The reaction O-Mg(C5H5)* + H2 → O-MgH* + CpH (co-reactant's ligand exchange; following O-H* + MgCp2 → O-Mg(C5H5)* + CpH; the grafted Mg is bonded to one O and one OH of the surface) on α-cristobalite SiO2(101) with 4.9 single silanols per nm² (1.63 nm² cell) was studied in r2SCAN+rVV10, where its highest occupied orbital energy E_HOMO of the unreacted slab (vacuum level at zero) equals -5.92 eV, its vacuum-referenced LUMO level of the slab prior to the reaction equals -1.74 eV, its change in outward electric dipole moment per cell on forming the activated complex from the unreacted surface equals 0.36 e Å and its Hirshfeld partial charge of the reacting Mg at the TS equals 0.46 e.